DFT results

| crystal | symmetry | case | functional | result | experimental value |
|---|---|---|---|---|---|
| monoclinic Fe3Mn | P2/m, no. 10 | - | PET-OMat-S (machine-learned potential) | shear modulus (Hill average) 81.01 GPa; Young's modulus (Hill average) 210.0 GPa; Poisson's ratio (Hill average) 0.296; longitudinal speed of sound in a polycrystal 5.819 km/s; transverse speed of sound in a polycrystal 3.132 km/s; elastic Debye temperature 465.5 K | - |
| spinel Ni2GeO4 | - | - | HSE06 hybrid DFT | shear modulus (Hill average) 92.52 GPa; Young's modulus (Hill average) 241.6 GPa; elastic constant C11 317.4 GPa; elastic constant C12 151.6 GPa; elastic constant C44 99.55 GPa; largest spin moment on one atom 1.740 μB | ordered moment = 2.2 μB (spinel, for Ni, neutron diffraction) |
| tetragonal Lu3PdNi2 | P4/mmm, no. 123 | lattice parameters set to Sc3PdNi2 values | MACE-MPA-0 (machine-learned potential) | shear modulus (Hill average) 47.03 GPa; Young's modulus (Hill average) 128.0 GPa; elastic constant C11 212.5 GPa; elastic constant C12 120.7 GPa; elastic constant C13 125.8 GPa; elastic constant C33 211.5 GPa | - |
| orthorhombic Ca3YNP2 | Immm, no. 71 | - | optPBE-vdW | shear modulus (Hill average) 48.77 GPa; Young's modulus (Hill average) 118.5 GPa; Poisson's ratio (Hill average) 0.215; longitudinal speed of sound in a polycrystal 6.674 km/s; transverse speed of sound in a polycrystal 4.021 km/s | - |